Calculated properties

1. c-silicon, Mn-B pair (Mn_i–B_Si), charge +1, spin 5/2, about C3v symmetry, nucleus: Si with 4 Si at 2.35 to 2.36 Å, 4.64 Å from the atom with the most spin, mean of 3 alike: DD-PBE0 on HSE06 geometries net spin within the atom's Voronoi cell 0.011 electrons
2. HZO (space group Pc), Si at the Hf position (Si_Hf), polar orthorhombic phase, Hf and Zr in alternate (001) planes, charge +1, spin 1/2, about C1 symmetry, nucleus: Hf with 7 O at 2.04 to 2.22 Å, 2.04 Å from the atom with the most spin: DD-PBE0 on HSE06 geometries net spin within the atom's Voronoi cell -0.017 electrons
3. quartz (silicon dioxide) (space group P3221), N interstitial defect (N_i), charge -2, spin 1/2, about C1 symmetry, nucleus: Si with 4 O at 1.68 to 1.76 Å and 1 N at 1.73 Å, 1.73 Å from the atom with the most spin: PBEsol on HSE06 geometries (remark: this charge is never the stable one) net spin within the atom's Voronoi cell 0.002 electrons
4. 4H-silicon carbide (space group P63mc), Fe at the Si position (Fe_Si), 4H polytype, charge 0, spin 2, on the hexagonal site of Si, about Cs symmetry, nucleus: Si with 4 C at 1.86 to 1.89 Å, 3.09 Å from the atom with the most spin, the higher in isotropic coupling's size of 2 such: HSE06 net spin within the atom's Voronoi cell 0.021 electrons, integrated s spin density inside the atomic PAW sphere 0.003 electrons, p contribution to the site's PAW-sphere spin magnetisation 0.005 electrons, d-projected spin magnetization within the atom's PAW sphere 0.006 electrons
5. monoclinic HfO2 (space group P21/c), vacancy of O, charge -2, spin 1, on the O site with 4 Hf at a mean 2.20 Å, about C1 symmetry, nucleus: Hf with 6 O at 2.09 to 2.25 Å, 3.25 Å from the atom with the most spin: HSE06 (remark: the ground state is unsure) net spin within the atom's Voronoi cell 0.306 electrons, integrated s spin density inside the atomic PAW sphere 0.002 electrons, p contribution to the site's PAW-sphere spin magnetisation 0.004 electrons, d-projected spin magnetization within the atom's PAW sphere 0.228 electrons
6. hexagonal lanthana, oxygen divacancy (V_O–V_O), charge +1, spin 1/2, on the O site with 6 La at a mean 2.73 Å and the O site with 4 La at a mean 2.39 Å, about Cs symmetry, nucleus: La with 6 O at 2.33 to 2.74 Å, 6.69 Å from the atom with the most spin: DD-PBE0 on HSE06 geometries net spin within the atom's Voronoi cell 0.081 electrons
7. β-Si3N4 (space group P63/m), O on N's site next to P on Si's site, charge -1, spin 1/2, on the N site with 3 Si at a mean 1.73 Å, about C1 symmetry, nucleus: Si with 4 N at 1.73 to 1.76 Å, 2.99 Å from the atom with the most spin: r²SCAN on HSE06 geometries (remark: this charge is never the stable one) net spin within the atom's Voronoi cell 0.008 electrons
8. zinc-blende SiGe, H interstitial defect (H_i), an ordered alloy, charge 0, spin 1/2, about C3v symmetry, nucleus: Si with 4 Ge at 2.40 to 2.41 Å, 6.11 Å from the atom with the most spin, mean of 3 alike: PBEsol on HSE06 geometries (remark: this charge is never the stable one; probably depends on the cell's size; sensitive to the k-mesh) net spin within the atom's Voronoi cell 0.008 electrons